Simulation summary

crystal	symmetry	case	functional	remark	result
diamond (C)	-	In_{C}, charge 0, spin 1/2, about C3v symmetry, nucleus: C with 3 C at 1.49 Å and 1 In at 1.95 Å, with the most spin	PBEsol on HSE06 geometries	-	A_iso(¹³C) 31.1 MHz; dipolar ¹³C hyperfine coupling constant T (A∥ = a_iso + 2T) 41.9 MHz; net unpaired spin inside the atomic Voronoi polyhedron 0.338 electrons
4H-SiC	P6_3mc	F_{C}–Ge_{Si} complex, 4H polytype, charge 0, spin 1/2, on the hexagonal site of Si and the quasi-cubic site of C, about C1 symmetry, nucleus: C with 4 Si at 1.83 to 1.88 Å, 1.83 Å from the atom with the most spin	r2SCAN on HSE06 geometries	in a test radical the isotropic part was over 25% off the all-electron value	A_iso(¹³C) 29.9 MHz; dipolar ¹³C hyperfine coupling constant T (A∥ = a_iso + 2T) 2.57 MHz